Relaxed structures from a DFT study of interstitial H near the interface of orthorhombic Hf0.5Zr0.5O2(100) on amorphous Al2O3

They can include metastable forms and reference structures, such as a clean host or a free molecule. Learned potentials proposed many of the starting structures, and made any amorphous part.

A periodic cell (Al54HHf25O181Zr25, charge -1), relaxed in r2SCAN:
286
Lattice="11.3069 0 0 0.0483 11.343 0 0 0 24.4208" pbc="T T T"
O 7.103 3.951 0.017
O 6.179 1.593 0.07
O 3.604 8.178 0.1
O 7.518 8.682 0.107
O 4.475 10.776 0.083
O 1.372 3.395 0.151
O 4.684 4.476 0.206
O 8.613 6.104 0.152
O 10.071 10.069 0.38
O 8.981 2.163 0.503
O 11.117 6.437 0.511
O 1.799 10.976 0.519
Zr 6.414 11.1 0.931
Zr 4.131 6.386 1.045
Zr 1.901 1.639 1.126
Zr 8.857 4.236 1.141
Zr 11.093 8.307 1.226
Hf 5.532 3.043 1.446
Hf 1.069 5.057 1.413
Hf 3.246 9.729 1.448
Hf 9.868 0.606 1.544
Hf 7.541 7.201 1.494
O 3.779 1.818 1.783
O 8.158 10.94 1.955
O 10.646 4.028 2.059
O 1.546 8.59 2.053
O 5.927 6.139 2.208
O 9.436 7.912 2.412
O 0.41 1.128 2.491
O 7.303 3.404 2.545
O 2.792 5.632 2.521
O 5.086 10.21 2.458
O 6.059 1.214 2.686
O 3.869 7.99 2.703
O 1.627 3.39 2.773
O 8.367 5.662 2.785
O 10.566 10.265 2.854
O 0.37 6.399 3.086
O 7.089 8.529 3.09
O 2.642 10.933 3.111
O 9.389 1.754 3.211
O 4.869 3.925 3.207
Zr 4.344 0.646 3.714
Zr 8.794 9.654 3.701
Zr 11.143 2.888 3.778
Zr 2.113 7.432 3.777
Zr 6.588 5.127 3.861
Hf 7.553 1.844 4.068
Hf 3.067 4.085 4.109
Hf 9.878 6.369 4.067
Hf 5.321 8.663 4.072
Hf 0.798 10.897 4.093
O 3.164 2.018 4.611
O 9.999 4.335 4.643
O 0.927 8.859 4.626
O 7.706 11.116 4.608
O 5.435 6.621 4.67
O 0.14 1.281 5.128
O 2.409 5.827 5.123
O 9.211 8.099 5.086
O 4.684 10.399 5.113
O 6.935 3.532 5.177
O 3.541 8.141 5.33
O 5.799 1.308 5.363
O 1.311 3.552 5.402
O 8.097 5.833 5.365
O 10.357 10.376 5.425
O 8.834 2.018 5.819
O 4.343 4.287 5.825
O 11.123 6.564 5.801
O 6.619 8.854 5.784
O 2.08 11.086 5.818
Zr 1.943 1.792 6.411
Zr 8.751 4.087 6.41
Zr 4.232 6.375 6.389
Zr 10.996 8.639 6.399
Zr 6.517 10.911 6.386
Hf 9.981 0.621 6.731
Hf 5.493 2.883 6.745
Hf 0.963 5.147 6.727
Hf 7.769 7.425 6.707
Hf 3.27 9.709 6.715
O 6.098 6.233 7.215
O 3.783 1.72 7.284
O 10.588 3.968 7.274
O 1.544 8.587 7.259
O 8.319 10.827 7.301
O 0.459 1.111 7.741
O 2.738 5.666 7.713
O 7.265 3.415 7.756
O 9.531 7.952 7.766
O 5.053 10.217 7.79
O 3.942 7.95 7.894
O 6.146 1.162 8.032
O 8.469 5.681 7.982
O 10.648 10.209 8.028
O 1.608 3.398 8.066
O 0.366 6.28 8.438
O 7.174 8.527 8.414
O 9.399 1.769 8.477
O 4.893 3.983 8.484
O 2.688 10.803 8.478
Zr 6.652 5.157 9.004
Zr 2.129 7.416 8.954
Zr 4.387 0.604 9.052
Zr 11.1 2.883 9.068
Zr 8.851 9.708 9.093
Hf 0.829 10.835 9.308
Hf 7.606 1.858 9.427
Hf 3.095 4.017 9.386
Hf 9.899 6.395 9.376
Hf 5.376 8.636 9.352
O 5.412 6.581 9.779
O 3.171 1.974 9.932
O 0.897 8.806 9.885
O 10.014 4.362 9.951
O 7.71 11.174 9.965
O 0.174 1.221 10.313
O 7.024 3.597 10.345
O 2.41 5.753 10.257
O 9.313 8.115 10.44
O 3.49 8.157 10.42
O 4.75 10.37 10.497
O 8.053 5.897 10.552
O 10.313 10.444 10.637
O 5.738 1.369 10.717
O 1.314 3.519 10.77
O 6.78 8.882 10.96
O 2.061 10.94 11.147
O 8.886 2.021 11.158
O 4.349 4.227 11.201
O 11.158 6.602 11.205
Zr 4.134 6.379 11.486
Zr 1.86 1.576 11.554
Zr 8.639 4.172 11.67
Zr 11.093 8.757 11.667
Zr 6.51 10.855 11.713
Hf 0.935 5.131 11.976
Hf 7.86 7.433 11.975
Hf 3.399 9.566 12.095
Hf 9.998 0.615 12.166
Hf 5.313 2.761 12.219
O 5.852 6.864 12.423
H 3.854 7.862 12.501
O 10.496 4.163 12.605
O 8.451 10.674 12.686
O 3.41 1.998 12.784
O 2.519 6.057 12.823
O 1.556 8.552 12.834
O 0.37 1.639 12.954
O 7.08 3.39 12.961
O 8.313 5.715 13.102
O 5.209 9.697 13.127
O 11.124 10.374 13.123
O 6.081 0.883 13.223
O 9.732 8.091 13.155
O 7.438 8.258 13.805
O 9.392 2.023 13.878
Al 10.945 3.013 13.903
O 1.381 3.905 13.855
O 2.885 10.491 13.889
Al 5.647 7.838 14.012
O 4.44 3.844 14.136
Al 8.687 9.53 14.087
Al 2.913 2.963 14.196
Al 2.127 7.232 14.189
Al 1.219 9.99 14.197
Al 7.87 2.733 14.374
O 0.354 6.354 14.463
O 3.763 7.94 14.472
Al 7.716 5.782 14.763
Al 10.259 7.412 14.778
Al 6.337 0.303 14.872
O 5.967 6.126 14.853
Al 4.183 9.723 15.033
Al 4.483 5.229 15.202
O 7.818 10.616 15.252
O 8.077 4.159 15.418
Al 0.977 4.926 15.426
O 1.307 8.499 15.383
O 9.976 9.108 15.445
O 6.931 1.82 15.503
O 2.707 5.703 15.454
O 2.329 2.267 15.611
O 10.801 3.866 15.553
O 5.703 8.752 15.553
O 0.793 11.062 15.637
O 8.986 6.613 15.748
O 4.977 11.283 15.782
Al 1.668 0.99 16.494
Al 9.374 4.008 16.636
O 3.249 9.817 16.562
Al 11.082 9.964 16.573
Al 8.299 10.312 16.928
O 4.493 4.92 16.96
Al 2.157 8.597 16.985
Al 6.25 8.198 17.077
Al 7.322 1.981 17.189
O 9.079 2.339 17.221
O 1.122 5.174 17.267
O 7.966 8.663 17.433
O 9.887 10.938 17.44
Al 2.906 5.602 17.459
O 6.718 6.479 17.456
Al 4.333 10.953 17.464
Al 8.609 6.886 17.693
O 7.358 0.286 17.752
O 2.776 0.596 17.82
O 0.502 1.473 17.751
O 3.023 7.326 17.79
O 6.476 3.223 17.944
Al 5.983 4.875 17.901
O 0.714 9.193 17.879
O 9.007 5.068 18
O 5.351 9.395 17.98
Al 10.143 1.247 18.128
O 10.355 7.134 18.285
Al 0.213 5.817 18.64
O 5.07 0.317 18.949
Al 1.657 1.064 19.162
O 3.088 5.306 19.298
Al 0.043 8.321 19.336
Al 6.883 0.068 19.447
O 1.195 6.966 19.551
Al 4.967 9.181 19.64
O 10.142 2.054 19.744
O 5.859 4.945 19.667
O 7.987 6.797 19.743
O 1.656 2.806 19.775
O 10.832 4.691 19.81
Al 3.036 7.199 19.755
O 4.968 7.445 19.883
O 3.196 9.167 19.851
Al 9.029 5.111 19.977
O 0.528 11.196 19.994
O 8.695 0.11 20.123
Al 3.027 3.855 20.25
O 9.829 8.888 20.157
O 4.432 2.825 20.304
O 8.11 3.667 20.319
Al 6.307 6.454 20.345
Al 4.469 1.069 20.413
O 6.763 1.608 20.351
Al 0.041 3.135 20.401
Al 6.255 3.366 20.42
O 6.367 10.006 20.363
O 2.789 0.516 20.48
Al 8.555 1.922 20.639
Al 2.046 10.234 20.744
Al 10.23 10.59 20.663
O 0.819 8.939 20.99
Al 8.901 7.687 21.155
O 9.307 5.975 21.584
O 3.033 7.151 21.815
O 2.489 4.276 21.941
O 5.003 0.307 21.964
O 7.736 8.713 22.039
O 0.173 2.715 22.114
O 6.418 6.259 22.082
Al 6.317 10.301 22.105
O 6.187 3.527 22.248
O 8.697 2.048 22.41
O 0.455 6.34 22.449
Al 0.265 8.099 22.415
O 2.776 10.096 22.416
O 10.293 10.564 22.418
Al 2.115 5.885 22.645
O 5.286 8.896 22.557
Al 3.581 8.546 22.792
Al 1.752 2.959 22.901
O 9.859 7.98 22.906
Al 3.638 0.141 23.091
Al 6.582 7.785 23.112
Al 7.226 2.496 23.343
Al 10.051 5.983 23.295
O 2.706 1.588 23.374
Al 10.15 2.445 23.424
Al 6.034 4.98 23.388
Al 8.843 9.581 23.405
O 7.425 10.87 23.39
O 10.025 4.205 23.769
O 0.811 8.925 23.835
Al 0.243 10.668 23.818
O 11.135 1.086 24.233
O 5.905 6.687 24.329
O 2.406 5.828 24.376

A periodic cell (Al54HHf25O181Zr25, charge -1), relaxed in r2SCAN:
286
Lattice="11.3069 0 0 0.0483 11.343 0 0 0 24.4208" pbc="T T T"
O 6.188 1.6 0.089
O 7.103 3.967 0.051
O 3.61 8.185 0.116
O 7.523 8.689 0.115
O 4.475 10.778 0.095
O 1.38 3.409 0.16
O 4.685 4.484 0.22
O 8.617 6.121 0.165
O 10.072 10.083 0.384
O 8.957 2.176 0.488
O 11.122 6.452 0.512
O 1.802 10.991 0.523
Zr 6.408 11.108 0.953
Zr 1.9 1.653 1.143
Zr 4.132 6.392 1.061
Zr 8.856 4.257 1.159
Zr 11.088 8.319 1.237
Hf 1.068 5.069 1.423
Hf 5.532 3.048 1.465
Hf 7.539 7.217 1.514
Hf 3.241 9.737 1.467
Hf 9.86 0.621 1.554
O 3.777 1.826 1.795
O 8.155 10.949 1.962
O 10.645 4.03 2.064
O 1.537 8.6 2.064
O 5.919 6.166 2.231
O 9.431 7.926 2.422
O 0.402 1.141 2.498
O 2.786 5.641 2.528
O 5.079 10.216 2.47
O 7.299 3.414 2.567
O 6.052 1.22 2.702
O 3.853 8.002 2.734
O 1.623 3.398 2.781
O 8.359 5.675 2.801
O 10.558 10.282 2.861
O 0.358 6.405 3.095
O 7.081 8.541 3.111
O 2.63 10.944 3.12
O 9.376 1.764 3.217
O 4.864 3.94 3.22
Zr 4.339 0.645 3.736
Zr 8.792 9.665 3.724
Zr 11.138 2.891 3.792
Zr 2.096 7.439 3.801
Zr 6.579 5.137 3.882
Hf 7.543 1.848 4.09
Hf 3.061 4.089 4.122
Hf 9.869 6.378 4.09
Hf 5.313 8.66 4.098
Hf 0.79 10.9 4.11
O 3.157 2.023 4.621
O 0.909 8.862 4.639
O 7.693 11.119 4.624
O 9.986 4.338 4.658
O 5.426 6.622 4.704
O 0.123 1.279 5.137
O 2.393 5.827 5.13
O 9.192 8.102 5.098
O 4.67 10.396 5.124
O 6.922 3.54 5.2
O 5.783 1.315 5.374
O 1.298 3.545 5.404
O 8.082 5.84 5.395
O 3.533 8.136 5.377
O 10.337 10.376 5.434
O 8.809 2.016 5.842
O 4.328 4.295 5.844
O 11.109 6.567 5.813
O 6.598 8.852 5.817
O 2.075 11.084 5.832
Zr 1.933 1.783 6.423
Zr 8.736 4.087 6.434
Zr 4.207 6.382 6.43
Zr 10.965 8.643 6.425
Zr 6.487 10.913 6.413
Hf 0.945 5.133 6.725
Hf 7.727 7.425 6.742
Hf 9.947 0.604 6.756
Hf 5.48 2.889 6.761
Hf 3.254 9.702 6.763
O 3.776 1.723 7.293
O 10.573 3.958 7.291
O 6.064 6.231 7.262
O 1.512 8.6 7.274
O 8.28 10.804 7.327
O 0.436 1.103 7.746
O 2.712 5.658 7.712
O 7.25 3.426 7.794
O 9.485 7.949 7.774
O 5.031 10.228 7.809
O 6.142 1.174 8.04
O 8.434 5.668 8.009
O 3.899 7.965 7.997
O 10.592 10.216 8.041
O 1.604 3.384 8.06
O 0.333 6.254 8.428
O 9.386 1.769 8.495
O 4.888 3.983 8.504
O 7.106 8.487 8.491
O 2.664 10.816 8.495
Zr 6.614 5.159 9.044
Zr 2.06 7.375 8.984
Zr 4.391 0.591 9.055
Zr 11.11 2.85 9.077
Zr 8.778 9.689 9.157
Hf 0.797 10.801 9.298
Hf 7.597 1.88 9.441
Hf 3.087 4.001 9.401
Hf 9.877 6.382 9.369
Hf 5.341 8.582 9.511
O 5.325 6.56 9.84
O 0.772 8.799 9.826
O 3.183 1.959 9.941
O 10.04 4.35 9.979
O 7.7 11.222 9.973
O 0.173 1.17 10.332
O 2.386 5.69 10.255
O 6.988 3.598 10.403
O 9.336 8.081 10.429
O 4.739 10.373 10.53
O 8.055 5.885 10.573
O 3.132 8.063 10.574
O 5.728 1.377 10.723
O 1.304 3.439 10.736
O 10.256 10.438 10.665
O 6.965 8.97 11.006
O 8.883 2.031 11.186
O 4.366 4.293 11.226
O 11.143 6.585 11.191
O 2.089 10.861 11.17
Zr 1.894 1.494 11.549
H 4.968 8.32 11.461
Zr 4.128 6.42 11.607
Zr 11.089 8.755 11.648
Zr 8.664 4.172 11.691
Zr 6.541 10.912 11.738
Hf 0.881 5.063 11.885
Hf 7.91 7.415 11.993
Hf 3.477 9.476 12.087
Hf 10.026 0.618 12.186
Hf 5.36 2.82 12.194
O 6.015 6.715 12.42
O 10.514 4.111 12.632
O 3.45 1.996 12.735
O 2.412 5.943 12.756
O 1.511 8.521 12.819
O 8.458 10.721 12.751
O 0.416 1.631 12.964
O 7.111 3.468 13
O 9.699 8.111 13.139
O 11.141 10.369 13.12
O 6.186 1.002 13.223
O 8.453 5.723 13.155
O 5.292 9.879 13.265
O 3.862 7.729 13.446
O 9.434 2.005 13.911
Al 10.991 2.989 13.946
O 1.402 3.878 13.934
Al 5.683 7.757 13.928
O 7.424 8.249 13.873
O 2.913 10.435 13.863
O 4.445 3.797 14.143
Al 2.126 7.172 14.061
Al 8.701 9.52 14.094
Al 2.925 2.896 14.176
Al 1.242 9.916 14.173
Al 7.907 2.727 14.369
O 0.336 6.376 14.485
Al 10.189 7.348 14.737
Al 6.425 0.331 14.83
Al 7.722 5.73 14.761
O 5.97 6.072 14.852
Al 4.264 9.964 14.981
Al 4.503 5.163 15.21
O 1.614 8.432 15.303
O 7.808 10.558 15.284
O 8.101 4.133 15.445
Al 0.989 4.966 15.411
O 2.791 5.828 15.38
O 10.053 9.047 15.419
O 7.013 1.808 15.522
O 2.406 2.076 15.543
O 5.29 8.514 15.506
O 10.825 3.877 15.595
O 0.806 10.972 15.631
O 8.948 6.597 15.766
O 5.1 11.333 15.816
Al 1.697 0.889 16.499
O 3.27 9.95 16.51
Al 11.049 9.958 16.584
Al 9.391 3.994 16.665
O 4.466 4.876 16.967
Al 6.14 8.148 17.01
Al 2.248 8.654 16.952
Al 8.242 10.305 16.973
Al 7.347 1.987 17.208
O 1.186 5.229 17.234
O 9.1 2.331 17.279
O 7.878 8.633 17.348
Al 2.945 5.668 17.469
O 6.665 6.463 17.457
O 9.852 10.904 17.453
Al 4.37 11.007 17.486
O 0.505 1.403 17.736
Al 8.577 6.884 17.679
O 7.337 0.295 17.778
O 3.113 7.389 17.783
O 0.75 9.176 17.821
O 2.812 0.63 17.863
O 6.467 3.214 17.943
Al 5.96 4.856 17.92
O 5.361 9.422 17.933
O 9 5.077 18.006
Al 10.15 1.213 18.178
O 10.349 7.153 18.267
Al 0.233 5.851 18.606
O 5.077 0.3 19.008
Al 1.663 1.089 19.17
O 3.119 5.349 19.302
Al 0.06 8.342 19.31
Al 6.906 0.099 19.483
O 1.228 7 19.502
Al 5.001 9.227 19.615
O 1.675 2.843 19.749
O 5.867 4.949 19.686
O 7.993 6.816 19.731
O 10.191 2.087 19.764
O 10.86 4.728 19.784
Al 3.068 7.243 19.765
O 3.224 9.208 19.842
O 4.997 7.488 19.879
Al 9.048 5.135 19.966
O 0.536 11.193 19.977
O 8.747 0.149 20.082
O 9.841 8.905 20.142
Al 3.051 3.886 20.245
O 4.448 2.839 20.325
O 8.131 3.692 20.322
Al 6.317 6.47 20.348
Al 4.454 1.085 20.446
O 6.8 1.629 20.375
Al 0.075 3.184 20.408
O 6.413 10.012 20.367
O 2.772 0.551 20.514
Al 6.279 3.38 20.465
Al 8.594 1.959 20.644
Al 10.251 10.598 20.667
Al 2.06 10.248 20.75
O 0.833 8.945 20.98
Al 8.914 7.703 21.151
O 9.322 5.992 21.576
O 3.045 7.175 21.812
O 2.509 4.299 21.938
O 5.005 0.304 21.972
O 7.746 8.714 22.047
O 0.203 2.753 22.12
O 6.423 6.263 22.086
Al 6.324 10.303 22.116
O 6.227 3.526 22.282
O 8.732 2.062 22.41
O 0.467 6.358 22.443
Al 0.276 8.117 22.416
O 2.785 10.103 22.421
O 10.306 10.575 22.419
Al 2.127 5.906 22.648
O 5.298 8.901 22.569
Al 3.594 8.559 22.81
Al 1.781 2.983 22.914
O 9.87 7.993 22.905
Al 3.64 0.148 23.109
Al 6.592 7.785 23.122
Al 10.057 6.001 23.301
O 2.723 1.605 23.385
Al 7.283 2.497 23.398
Al 10.174 2.469 23.428
Al 6.043 4.984 23.407
Al 8.845 9.589 23.416
O 7.434 10.88 23.393
O 10.028 4.224 23.778
O 0.815 8.94 23.84
Al 0.247 10.683 23.831
O 11.135 1.104 24.242
O 5.911 6.689 24.339
O 2.41 5.839 24.378

A periodic cell (Al54HHf25O181Zr25, charge -1), relaxed in r2SCAN:
286
Lattice="11.3069 0 0 0.0483 11.343 0 0 0 24.4208" pbc="T T T"
O 7.105 3.955 0.021
O 6.183 1.594 0.067
O 1.374 3.405 0.143
O 8.614 6.11 0.148
O 3.61 8.181 0.109
O 7.525 8.683 0.106
O 4.479 10.774 0.087
O 4.686 4.479 0.208
O 10.077 10.073 0.38
O 8.984 2.167 0.498
O 11.12 6.444 0.505
O 1.805 10.982 0.52
Zr 6.413 11.103 0.942
Zr 1.9 1.65 1.127
Zr 8.858 4.241 1.141
Zr 4.133 6.386 1.051
Zr 11.095 8.311 1.231
Hf 5.531 3.039 1.448
Hf 1.068 5.062 1.411
Hf 9.868 0.608 1.546
Hf 7.543 7.205 1.498
Hf 3.244 9.732 1.46
O 3.779 1.813 1.779
O 8.16 10.94 1.956
O 10.648 4.03 2.056
O 1.543 8.591 2.061
O 5.925 6.148 2.212
O 9.435 7.912 2.412
O 0.41 1.126 2.489
O 7.302 3.402 2.546
O 2.789 5.631 2.52
O 5.085 10.207 2.464
O 6.058 1.21 2.683
O 3.86 7.993 2.726
O 1.628 3.385 2.758
O 8.365 5.662 2.781
O 10.565 10.264 2.864
O 0.368 6.4 3.087
O 7.085 8.528 3.097
O 2.639 10.924 3.123
O 9.387 1.753 3.21
O 4.865 3.924 3.203
Zr 4.345 0.635 3.725
Zr 8.795 9.648 3.714
Zr 11.147 2.879 3.776
Zr 2.109 7.427 3.794
Zr 6.584 5.122 3.862
Hf 7.552 1.834 4.071
Hf 3.061 4.079 4.106
Hf 9.874 6.365 4.07
Hf 5.32 8.65 4.092
Hf 0.798 10.884 4.108
O 3.153 2.01 4.602
O 9.992 4.327 4.639
O 0.935 8.847 4.645
O 7.711 11.109 4.618
O 5.427 6.606 4.679
O 0.137 1.268 5.129
O 2.4 5.819 5.126
O 9.208 8.09 5.087
O 4.678 10.386 5.124
O 6.93 3.522 5.179
O 5.792 1.296 5.348
O 1.298 3.547 5.383
O 8.088 5.825 5.362
O 3.554 8.118 5.386
O 10.364 10.357 5.444
O 8.826 2 5.824
O 4.335 4.281 5.818
O 11.11 6.555 5.807
O 6.617 8.845 5.791
O 2.079 11.064 5.836
Zr 1.931 1.777 6.407
Zr 8.752 4.076 6.404
Zr 4.226 6.353 6.413
Zr 11.002 8.625 6.434
Zr 6.497 10.902 6.396
Hf 5.49 2.869 6.74
Hf 0.952 5.139 6.722
Hf 7.766 7.419 6.705
Hf 9.957 0.588 6.751
Hf 3.255 9.689 6.761
O 6.086 6.227 7.221
O 3.785 1.702 7.259
O 10.572 3.98 7.28
O 1.543 8.56 7.294
O 8.298 10.778 7.315
O 0.445 1.077 7.742
O 2.733 5.636 7.715
O 7.27 3.409 7.772
O 9.514 7.938 7.765
O 5.06 10.187 7.817
O 6.152 1.157 8.013
O 1.558 3.363 8.006
O 8.468 5.669 7.964
O 3.917 7.939 8.023
O 10.625 10.183 8.064
O 0.389 6.285 8.448
O 7.136 8.455 8.438
O 9.386 1.762 8.47
O 4.897 3.969 8.453
O 2.688 10.774 8.498
Zr 6.666 5.149 8.987
Zr 4.399 0.585 9.056
Zr 11.078 2.853 9.074
Zr 2.147 7.382 9.058
Zr 8.77 9.692 9.148
Hf 3.058 3.989 9.287
Hf 0.818 10.823 9.302
Hf 7.59 1.895 9.437
Hf 9.902 6.386 9.35
Hf 5.373 8.581 9.453
O 3.087 1.91 9.818
O 5.377 6.484 9.815
O 10.001 4.364 9.936
O 0.958 8.812 9.917
O 7.732 11.251 9.96
O 0.178 1.182 10.327
O 2.44 5.717 10.256
O 6.974 3.621 10.395
O 9.364 8.095 10.422
O 8.052 5.931 10.538
O 4.765 10.339 10.521
O 5.718 1.405 10.691
O 1.263 3.5 10.707
O 3.572 8.043 10.714
O 10.305 10.429 10.651
O 6.948 9.009 10.889
O 8.93 2.059 11.142
O 4.119 4.044 11.059
O 11.191 6.592 11.189
O 2.119 10.914 11.194
Zr 1.924 1.569 11.519
Zr 4.27 6.059 11.579
Zr 8.652 4.21 11.673
Zr 11.095 8.768 11.658
Zr 6.518 10.969 11.711
Hf 0.945 5.106 11.928
Hf 7.883 7.488 11.954
Hf 3.416 9.553 12.134
Hf 10.047 0.65 12.156
Hf 5.386 2.943 12.243
O 5.834 7.176 12.294
H 5.651 4.873 12.37
O 10.508 4.173 12.629
O 3.447 2.02 12.742
O 8.462 10.749 12.702
O 2.55 6.035 12.767
O 1.532 8.566 12.806
O 0.437 1.676 12.927
O 7.269 3.326 12.971
O 8.288 5.769 13.085
O 9.718 8.113 13.126
O 11.124 10.389 13.126
O 6.124 1.001 13.211
O 5.263 9.877 13.16
O 3.786 8.056 13.82
O 7.446 8.317 13.82
O 9.509 1.968 13.946
Al 11.009 3.018 13.917
O 1.425 3.936 13.877
Al 5.671 7.914 13.925
O 2.864 10.554 13.887
Al 2.148 7.255 14.09
Al 8.707 9.579 14.071
Al 2.917 2.902 14.179
O 4.439 3.79 14.188
Al 1.216 9.993 14.193
Al 7.989 2.697 14.397
O 0.357 6.394 14.43
Al 7.695 5.773 14.742
O 5.937 6.141 14.745
Al 10.225 7.403 14.734
Al 6.367 0.354 14.828
Al 4.202 9.861 14.956
Al 4.497 5.216 15.185
O 1.458 8.485 15.33
O 7.797 10.61 15.259
O 8.107 4.166 15.412
Al 1.003 4.993 15.392
O 2.776 5.855 15.388
O 10.02 9.098 15.417
O 6.995 1.827 15.511
O 5.485 8.642 15.531
O 2.318 2.202 15.58
O 10.837 3.912 15.562
O 0.781 11.034 15.646
O 8.965 6.62 15.725
O 5.027 11.319 15.773
Al 1.663 0.955 16.497
O 3.274 9.86 16.504
Al 9.4 4.03 16.632
Al 11.049 9.978 16.583
O 4.488 4.929 16.943
Al 8.257 10.334 16.94
Al 6.203 8.189 17.036
Al 2.189 8.638 16.963
Al 7.339 2.004 17.196
O 9.096 2.363 17.235
O 1.177 5.238 17.224
O 6.702 6.477 17.409
O 7.926 8.664 17.375
O 9.856 10.941 17.444
Al 2.941 5.667 17.46
Al 4.352 10.974 17.452
Al 8.601 6.9 17.663
O 7.346 0.313 17.766
O 2.781 0.59 17.825
O 0.5 1.453 17.75
O 3.071 7.384 17.787
O 0.724 9.2 17.847
O 6.466 3.233 17.937
Al 5.977 4.882 17.898
O 9.005 5.091 17.986
O 5.365 9.421 17.953
Al 10.14 1.251 18.143
O 10.358 7.155 18.257
Al 0.232 5.846 18.605
O 5.065 0.314 18.967
Al 1.659 1.076 19.162
O 3.107 5.34 19.29
Al 0.051 8.34 19.32
Al 6.888 0.093 19.462
O 1.212 6.992 19.517
Al 4.982 9.218 19.622
O 10.158 2.078 19.748
O 5.864 4.965 19.661
O 7.987 6.817 19.722
O 1.665 2.829 19.752
O 10.85 4.713 19.77
Al 3.053 7.236 19.761
O 3.209 9.197 19.845
O 4.985 7.479 19.872
Al 9.039 5.132 19.954
O 0.53 11.2 19.987
O 8.712 0.136 20.11
O 9.835 8.904 20.141
Al 3.037 3.879 20.236
O 4.438 2.841 20.298
O 8.118 3.689 20.306
Al 6.313 6.475 20.344
Al 4.462 1.085 20.422
O 6.774 1.63 20.355
Al 0.057 3.165 20.393
Al 6.263 3.386 20.425
O 6.387 10.019 20.363
O 2.781 0.54 20.49
Al 8.568 1.948 20.638
Al 2.052 10.248 20.747
Al 10.235 10.602 20.663
O 0.827 8.944 20.981
Al 8.908 7.701 21.144
O 9.319 5.988 21.562
O 3.04 7.168 21.809
O 2.498 4.291 21.929
O 5.004 0.312 21.963
O 7.74 8.716 22.035
O 0.185 2.736 22.106
O 6.424 6.265 22.078
Al 6.321 10.306 22.108
O 6.197 3.536 22.249
O 8.707 2.062 22.406
O 0.462 6.349 22.438
Al 0.271 8.109 22.411
O 2.781 10.104 22.417
O 10.3 10.568 22.416
Al 2.123 5.898 22.642
O 5.293 8.901 22.56
Al 3.588 8.557 22.803
Al 1.765 2.972 22.897
O 9.864 7.986 22.896
Al 3.643 0.147 23.101
Al 6.589 7.788 23.114
Al 10.053 5.992 23.289
O 2.715 1.599 23.371
Al 7.237 2.5 23.351
Al 10.161 2.456 23.422
Al 6.039 4.986 23.393
Al 8.846 9.585 23.407
O 7.432 10.874 23.389
O 10.027 4.215 23.764
O 0.816 8.93 23.833
Al 0.25 10.674 23.822
O 11.141 1.093 24.228
O 5.907 6.689 24.327
O 2.411 5.834 24.371
